{"formula": "triclinic Zn16GaGe15N32", "sg": "P1", "xc": "r²SCAN", "total magnetic moment per atom [μB per atom]": 0.00}